First-principles data

| Crystal | Symmetry | System | Theory | Remark | Result | measured |
|---|---|---|---|---|---|---|
| CsAlO₂ (cesium aluminate) | Cmce, orthorhombic | temperature: 300 | Boltzmann equation in r2SCAN | - | directionally averaged lattice contribution to the thermal conductivity at 300 K (DFT, r2SCAN) 3.59 W/m-K; κ_lat along the lowest-conductivity axis (T = 300 K, BTE, r²SCAN) 0.84 W/m-K; max-to-min anisotropy ratio of the phonon thermal conductivity at 300 K from r²SCAN BTE calculations 6.36; mean ratio of phonon line width to phonon frequency at 300 K (DFT-BTE, r2SCAN) 2.15 %; coherence fraction κC/(κP + κC) at 300 K from r2SCAN BTE calculations 6.75 % | - |
| SnGaSr | P6̄m2, hexagonal | - | r2SCAN with the coupling to phonons | - | Sommerfeld constant γ from r2SCAN 2.78 mJ/(mol K²) | - |
| Cu₂La₂O₅ | P4₂/m, tetragonal | - | r2SCAN+U | - | incompressibility 139 GPa | - |
| BaGeSi | Pmn2₁, orthorhombic | - | r2SCAN | - | high-frequency dielectric constant ε∞ (r2SCAN) 10.90 | - |
| InGeS₃ | P3̄1m, trigonal | - | an optimally tuned hybrid with spin-orbit coupling | - | theoretical Eg 2.16 eV | - |
| SnZrO₄ | Pca2₁, orthorhombic | - | r2SCAN | - | ρ 6.22 g/cc; energy relative to competing phases 33 meV per atom; cohesive energy Ec 6.16 eV per atom | - |
| Pb₂ZrTiO₆ (PZT 50/50) | R3m, rhombohedral | - | r2SCAN | - | ρ 7.97 g/cc; energy relative to competing phases 31 meV per atom; cohesive energy Ec 5.92 eV per atom | - |
| La4Pt3 | R-3c | - | r2SCAN, for the best-conducting or the mean polarisation | above a zero of ε1 at 0.74 eV that is too damped to count | lowest plasmon energy ħω_p (highest-conductivity or averaged polarization) 2.60 eV | - |
| Zr2NiOsSb2 | P-4m2 | (100) surface, no spin | r2SCAN | may be polar | E_surf 1.76 J/m2 | - |
| MoO2F | P4/mmm | - | r2SCAN+U | - | ρ 4.19 g/cc; energy relative to competing phases 70 meV per atom; electronic DOS g(EF) 0.13 per eV per atom | - |
| SnScP₂ | R3̄m, rhombohedral | - | r2SCAN | - | volume 20.4 Å³ per atom | - |
| ZrTiO4 | P2/c | - | r2SCAN | - | energy relative to competing phases 5 meV per atom | - |
| WKO₃ | Pm3̄m, cubic | - | r2SCAN | - | ρ 7.45 g/cc; energy relative to competing phases -8 meV per atom; cohesive energy Ec 5.80 eV per atom; electronic DOS g(EF) 0.20 per eV per atom | - |
| HfTi2Nb6Mo | R-3m | (01-12) surface | r2SCAN | - | WF 3.63 eV | - |
| Al₉LuTl₈Cs₂Ge₁₀O₄₀ | P4̄, tetragonal | - | HSE06 | - | formation enthalpy -2.11 eV per atom | - |
| GeOsS | Pmn2₁, orthorhombic | - | HSE06 | - | electron complexity factor (HSE06) 1.2; smallest principal electron effective mass (HSE06) 0.43 m₀; me* (HSE06, heaviest direction) 1.61 m₀; minimum vertical separation between the two lowest conduction bands near the CBM (HSE06) 0.33 eV; assured electron complexity factor (HSE06) 1.2; assured electron DOS mass mde calculated with the HSE06 hybrid functional 0.78 m₀ | - |
| Re₄PrB₄ | P4₂/n, tetragonal | - | Meep, on r2SCAN | - | photomask dense-line image contrast 95.1 %; mask-induced best-focus difference between two pitches 5.4 nm | - |
| Ta₃N | Immm, orthorhombic | (010) surface plane | r2SCAN+rVV10 | - | E_surf 2.71 J/m2 | - |
| Li3MgGeP3 | Cm | bands: hse06, direction: fastest, kelvin: 300, field: 100, length: 50, deformation: 1.4 | ensemble Monte Carlo (on r2SCAN's valleys corrected by HSE06, with an input set by hand) | with an input chosen by hand, with couplings borrowed from higher states | electron vd (100 kV/cm) 1.54 10⁷ cm/s; ensemble-averaged electron energy at a field strength of 100 kV/cm 0.104 eV; mean electron velocity over the first 50 nm of travel (E = 100 kV/cm) 1.51 10⁷ cm/s; μe along the field (Monte Carlo) 330 cm2/V·s | - |
| kappa-alumina | - | - | HSE06 | - | HSE06 lattice thermal conductivity in the a direction at 300 K from the phonon BTE 10.21 W/m-K; HSE06-BTE κl ∥ b at 300 K 7.81 W/m-K; BTE-predicted c-direction phonon thermal conductivity κph at 300 K in HSE06 7.02 W/m-K; phonon MFP at 50% of cumulative κL at 300 K from the HSE06 Boltzmann transport equation 27.7 nm; mean phonon thermal conductivity κph at 300 K for isotopically pure material (Boltzmann transport, HSE06) 8.41 W/m-K; four-phonon scattering rate normalized to the total rate for heat-carrying phonons at 300 K (BTE at the HSE06 level) 13.2 % | Al2O3 (corundum, R-3c): thermal conductivity 0.3 W/(cm K) (in the basal plane, 298 K); Al2O3 (sapphire, R-3c): thermal conductivity 35.1 W/(m K) (single crystal, along c, 300 K) |
| Zn₃HgSe₄ | Pmn2₁, orthorhombic | - | Boltzmann equation in r2SCAN+rVV10 | - | coherence fraction κC/(κP + κC) at 300 K from r2SCAN BTE calculations 5.61 %; max-to-min anisotropy ratio of the phonon thermal conductivity at 300 K from r²SCAN BTE calculations 1.25; κ_lat along the lowest-conductivity axis (T = 300 K, BTE, r²SCAN) 2.27 W/m-K; mean ratio of phonon line width to phonon frequency at 300 K (DFT-BTE, r2SCAN) 2.43 %; r²SCAN+rVV10 κl,avg at T = 300 K 2.6 W/m-K | - |
| ZnSnP₂ (zinc tin phosphide) | Pmc2₁, orthorhombic | - | G₀W₀@r2SCAN (with r2SCAN's spin-orbit coupling added) | - | smallest direct bandgap in single-shot GW (G₀W₀) with spin–orbit effects 1.46 eV; theoretical Eg,dir − Eg (G0W0+SOC) 0.00 eV | - |
| NaTeO3 | R3 | gap: G0W0 | the Bethe-Salpeter equation (on r2SCAN's bands, from G0W0's gap) | - | theoretical excitation energy of the lowest bright exciton (using the G0W0 quasiparticle gap) 2.44 eV | - |
| PdNiZnO₄ | P4₁22, tetragonal | - | r2SCAN+U | - | theoretical Eg 1.29 eV | - |